DFT results

Crystal, Space group, System, Functional, Remark, Result
Y3PtZn2, P-3m1, "(10-10) surface, 8.5 Å film", DFT-r2SCAN, -, average DOS within approximately ±0.2 eV of the Fermi level 0.731 states/eV per atom
ScSnGe2, Cmcm, -, DFT (LDA), doubtful: it includes the strain energy of another functional's geometry, formation energy from the elements -0.33 eV atom⁻¹
Mn4As6S3, R3m, -, PBEsol+DMFT, -, largest screened d-shell local moment in the paramagnetic phase 0.090 μ_B; largest unscreened (instantaneous) d-shell local moment 1.951 μ_B
MnPtRhPd6, Cm, -, DFT-r2SCAN, not the ground state, calculated E_g 0.00 eV
Cu3AgHg2Sn2Te8, C2, -, DFT-PBEsol, -, energy relative to the composition-weighted average of Cu2HgSnTe4 and Ag2HgSnTe4 in their I-42m forms 1.289 meV/atom
PbSe2, I4/mcm, "Bi dopant on a Pb site, site fraction 1/8", DFT-r2SCAN, -, unit-cell edge length a 6.513 Å; unit-cell edge length c 7.687 Å; mean dopant–neighbour distance over the 8 closest atoms 3.134 Å; atomic volume change ΔΩ/Ω_0 -0.402 %
W3MoC4, P-6m2, "(11-20) surface, 7.2 Å film", DFT-HSE06, doubtful: it includes the strain energy of another functional's geometry, surface energy σ 4.15 J/m²
AgCu9(110) surface, Pmmm, d_slab = 4.2 Å, DFT-HSE06, doubtful: it includes the strain energy of another functional's geometry, surface energy σ 1.18 J/m²
GaAl6P4As3, Imm2, "C dopant on a P site (site 2 of 2), site fraction 1/8", DFT (LDA), doubtful: it includes the strain energy of another functional's geometry, substitutional energy 2.52 eV
Sr2Ag2PBi, P3m1, "neutral Sr monovacancy (site 2 of 2), supercell of 24 atoms", DFT-r2SCAN, -, "avg. 1NN radial relaxation around the defect (+ outward, − inward) -0.530 Å; maximum change in position of a host atom 1.951 Å"
Ni5Ga2Sb, I4/mmm, "neutral antisite Ga on the Sb sublattice, 32-atom supercell, referenced to the pure elements", DFT-r2SCAN, -, defect formation energy -0.51 eV
FeCo2Pd2, Cm, -, DFT-PBEsol, -, unit-cell edge length a 4.571 Å; lattice constant b 2.632 Å; unit-cell edge length c 10.56 Å; density 10.23 g/cc; mean distance to the closest neighbouring atom 2.484 Å; average distance d_avg from Pd to the 12 nearest atoms 2.628 Å